Simulation summary

Calculations on the reaction RuCp2* → Ru(Cp)* + (Cp)* on Ru(0001) precovered with 10.1 H per nm² (supercell area of 1.59 nm²) with harmonic transition-state theory on RPBE//rev-vdW-DF2 (remark: the search may have missed a lower arrangement of the layer; DFT didn't follow the whole path; may be too fast, as any rise to the separated fragments isn't counted) yield a decadic logarithm of the reactive sticking coefficient at 300 °C in the absence of blocking by the layer of -23.8.
With harmonic transition-state theory on rev-vdW-DF2, we obtain for the reaction Mo((CH3)3CN)2(N(CH3)2)2* → Mo((CH3)3CN)(N(CH3)2)2* + (CH3)3CN* on Mo(110) precovered with 9.1 NH per nm² (supercell area of 1.75 nm²) (remark: this method missed its lab check on clean surfaces' barriers; the layer rearranges into a higher form than its reference, and a lower one may exist; may be too fast, as any rise to the separated fragments isn't counted) a decadic logarithm of the reactive sticking coefficient at 300 °C in the absence of blocking by the layer of -17.0.
With harmonic transition-state theory on rev-vdW-DF2, we obtain for the reaction RhCp(CO)2* → RhCp(CO)* + CO* on Rh(111) precovered with 1.3 (Cp) per nm² (1.57 nm² cell) (remark: this method missed its lab check on clean surfaces' barriers; may be too fast, as any rise to the separated fragments isn't counted) a decadic logarithm of the reactive sticking coefficient at 300 °C in the absence of blocking by the layer of 0.0.